First-principles data

## CuNi<sub>3</sub> in #166
r2SCAN results
volumetric mass density: 9.27 g/cm^3
cohesive energy: 4.40 eV atom⁻¹
total DOS at the Fermi energy: 0.855 per eV per atom

## WMn4Ni in P4/mmm
r2SCAN results
volumetric mass density: 9.45 g/cm^3
decomposition energy ΔE<sub>d</sub> (compound minus competing phases): 112 meV atom⁻¹
cohesive energy: 4.24 eV atom⁻¹
total DOS at the Fermi energy: 0.69 per eV per atom

## CrGeMnO<sub>6</sub> in #38
r²SCAN+U results
volumetric mass density: 5.43 g/cm^3
decomposition energy ΔE<sub>d</sub> (compound minus competing phases): 13 meV atom⁻¹
total DOS at the Fermi energy: 0.13 per eV per atom

## GdTaWB6 in P6mm
PBE results
volumetric mass density: 10.94 g/cm^3
decomposition energy ΔE<sub>d</sub> (compound minus competing phases): 96 meV atom⁻¹
cohesive energy: 6.92 eV atom⁻¹
total DOS at the Fermi energy: 0.30 per eV per atom

## Br<sub>3</sub>KNi in #62
r²SCAN+U+rVV10 results
volumetric mass density: 4.32 g/cm^3
decomposition energy ΔE<sub>d</sub> (compound minus competing phases): 4 meV atom⁻¹

## Tl2CdTe4 in I-4
r²SCAN+rVV10 results
volumetric mass density: 6.81 g/cm^3
decomposition energy ΔE<sub>d</sub> (compound minus competing phases): 81 meV atom⁻¹
cohesive energy: 2.52 eV atom⁻¹

## N<sub>4</sub>P<sub>2</sub>Sr in #40
r2SCAN results
volumetric mass density: 3.99 g/cm^3
decomposition energy ΔE<sub>d</sub> (compound minus competing phases): 27 meV atom⁻¹
cohesive energy: 4.99 eV atom⁻¹

## CuGa<sub>8</sub>Sc<sub>2</sub> in #123
r2SCAN results
volumetric mass density: 6.42 g/cm^3
cohesive energy: 3.53 eV atom⁻¹
total DOS at the Fermi energy: 0.34 per eV per atom

## Y2BrCl5 in Amm2
r²SCAN+rVV10 results
volumetric mass density: 2.90 g/cm^3
decomposition energy ΔE<sub>d</sub> (compound minus competing phases): 99 meV atom⁻¹
cohesive energy: 4.59 eV atom⁻¹

## Os<sub>3</sub>Ti in #221
PBE results
volumetric mass density: 17.56 g/cm^3
decomposition energy ΔE<sub>d</sub> (compound minus competing phases): 229 meV atom⁻¹
cohesive energy: 7.75 eV atom⁻¹
total DOS at the Fermi energy: 1.35 per eV per atom

## YOs2Si2 in I4/mmm
r2SCAN results
volumetric mass density: 10.46 g/cm^3
decomposition energy ΔE<sub>d</sub> (compound minus competing phases): -103 meV atom⁻¹
cohesive energy: 6.72 eV atom⁻¹
total DOS at the Fermi energy: 0.52 per eV per atom

## Tl6VI8 in Fm-3m
r²SCAN+U+rVV10 results
volumetric mass density: 5.84 g/cm^3
decomposition energy ΔE<sub>d</sub> (compound minus competing phases): 56 meV atom⁻¹

## cubic elpasolite F<sub>6</sub>LuNaRb<sub>2</sub>
r2SCAN results
volumetric mass density: 4.77 g/cm^3
decomposition energy ΔE<sub>d</sub> (compound minus competing phases): -16 meV atom⁻¹
cohesive energy: 4.79 eV atom⁻¹

## Al<sub>2</sub>As<sub>4</sub>Ca<sub>3</sub> in #15
r2SCAN results
volumetric mass density: 3.61 g/cm^3
decomposition energy ΔE<sub>d</sub> (compound minus competing phases): -23 meV atom⁻¹
cohesive energy: 3.92 eV atom⁻¹
measured: density 3.71 g/cm³ (X-ray density, X-ray diffraction)

## neptunium diarsenide in #129
r2SCAN results
volumetric mass density: 9.78 g/cm^3
decomposition energy ΔE<sub>d</sub> (compound minus competing phases): 6 meV atom⁻¹
cohesive energy: 4.29 eV atom⁻¹
total DOS at the Fermi energy: 0.39 per eV per atom

## C<sub>2</sub>GdMo in #194
r2SCAN results
volumetric mass density: 8.70 g/cm^3
decomposition energy ΔE<sub>d</sub> (compound minus competing phases): 93 meV atom⁻¹
cohesive energy: 6.45 eV atom⁻¹
total DOS at the Fermi energy: 0.31 per eV per atom

## iron oxyhydroxide in #19
PBE results
volumetric mass density: 2.64 g/cm^3
decomposition energy ΔE<sub>d</sub> (compound minus competing phases): 42 meV atom⁻¹
cohesive energy: 4.51 eV atom⁻¹
measured: FeO(OH) (goethite (α), Pnma): density 4.3 g/cm³ (natural mineral)

## Au<sub>2</sub>Na<sub>4</sub>O in #139
r2SCAN results
volumetric mass density: 5.57 g/cm^3
decomposition energy ΔE<sub>d</sub> (compound minus competing phases): 84 meV atom⁻¹
cohesive energy: 2.69 eV atom⁻¹

## MoOCl4 in I4, no spin
r²SCAN+U+rVV10 results
volumetric mass density: 3.05 g/cm^3

## Bi<sub>4</sub>Pd<sub>3</sub>Sm<sub>3</sub> in #220
r2SCAN results
volumetric mass density: 10.56 g/cm^3
decomposition energy ΔE<sub>d</sub> (compound minus competing phases): 98 meV atom⁻¹
total DOS at the Fermi energy: 0.66 per eV per atom

## AgTaCl7 in P-1
r2SCAN results
volumetric mass density: 3.42 g/cm^3
decomposition energy ΔE<sub>d</sub> (compound minus competing phases): 10 meV atom⁻¹
cohesive energy: 3.44 eV atom⁻¹

## Ba<sub>2</sub>K<sub>2</sub>OTe<sub>2</sub> in #139
r2SCAN results
volumetric mass density: 4.34 g/cm^3
decomposition energy ΔE<sub>d</sub> (compound minus competing phases): 87 meV atom⁻¹
cohesive energy: 3.74 eV atom⁻¹

## CuIMnSe in #129
r²SCAN+rVV10 results
volumetric mass density: 5.44 g/cm^3
decomposition energy ΔE<sub>d</sub> (compound minus competing phases): 76 meV atom⁻¹
cohesive energy: 3.46 eV atom⁻¹

## HoNaO<sub>2</sub> in #166
HSE06 results
volumetric mass density: 6.70 g/cm^3
decomposition energy ΔE<sub>d</sub> (compound minus competing phases): 6 meV atom⁻¹

## BiBrPbTe<sub>2</sub> in #166
r²SCAN+rVV10 results
volumetric mass density: 7.07 g/cm^3
decomposition energy ΔE<sub>d</sub> (compound minus competing phases): 20 meV atom⁻¹
cohesive energy: 2.96 eV atom⁻¹

## Ba<sub>2</sub>BeLi<sub>2</sub>O<sub>14</sub>Si<sub>5</sub> in #5
r2SCAN results
volumetric mass density: 3.75 g/cm^3
cohesive energy: 6.12 eV atom⁻¹

## aluminum oxyhydroxide in #31
PBE+D3 results
volumetric mass density: 3.50 g/cm^3
measured: density 3.533 g/cm³ (δ)

## CsCuHgS2 in Cm
r2SCAN results
volumetric mass density: 5.89 g/cm^3
cohesive energy: 2.83 eV atom⁻¹

## Sr₂CeF₈ in No. 121
r2SCAN results
volumetric mass density: 4.19 g/cm^3
cohesive energy: 5.42 eV atom⁻¹

## Hf3GeO8 in P1
PBE results
volumetric mass density: 8.89 g/cm^3
decomposition energy ΔE<sub>d</sub> (compound minus competing phases): 41 meV atom⁻¹
cohesive energy: 6.95 eV atom⁻¹

## Ca2Mg15Al2 in R-3m
r2SCAN results
volumetric mass density: 1.81 g/cm^3
cohesive energy: 1.96 eV atom⁻¹
total DOS at the Fermi energy: 0.35 per eV per atom

## BaPaOF5 in C2
r2SCAN results
volumetric mass density: 6.53 g/cm^3
decomposition energy ΔE<sub>d</sub> (compound minus competing phases): 52 meV atom⁻¹
cohesive energy: 6.02 eV atom⁻¹